Formula & Space group & Case & Method & Remark & Magnetic moment per atom [μB per atom] \\
\hline
CrNiTe2 & P-3m1 & +3% uniaxial strain along [11-20], other dimensions held & DFT (PBE) & - & 0.68 \\
MoWRu4Co2 & P-6m2 & -2% biaxial strain in the (0001) plane & revPBE & - & 0.38 \\
hexagonal H1 I1 Ti1 & P6$_{3}$/mmc & - & DFT-LDA & - & 0.00 \\
orthorhombic O4 Ru1 Ta1 & Cmmm & - & PBE+U & - & 0.15 \\
AgFeAlF6 & P42nm & - & r2SCAN meta-GGA & - & 0.45 \\
tetragonal Fe2 Ge1 Ni4 Si1 & P4/mmm & under biaxial strain of +2% in the (001) plane, other dimensions fixed & DFT-LDA & - & 0.68 \\
hexagonal Cu1 In1 Tb1 & P$\bar{6}$2m & biaxial ε$_{∥}$ = -0.75%, (0001) plane & DFT (PBEsol) & - & 2.03 \\
tetragonal Hf1 O7 Ru1 Sr3 & I4mm & under biaxial strain of +1.6% in the (001) plane, other dimensions fixed & DFT (PBE) & doubtful & 0.18 \\
orthorhombic Cu1 Mg5 O6 & Cmmm & pressurized to 5 GPa & r2SCAN meta-GGA & - & 0.08 \\
orthorhombic B4 Mn3 W3 & Amm2 & uniaxially strained by +3% along [001] & PW91 & - & 0.57 \\
cubic Co1 Ti1 & Pm$\bar{3}$m & - & vdW-DF-cx & - & 0.30 \\
monoclinic Al8 Cr3 Li1 O17 & Cm & - & PBE+U & - & 0.10 \\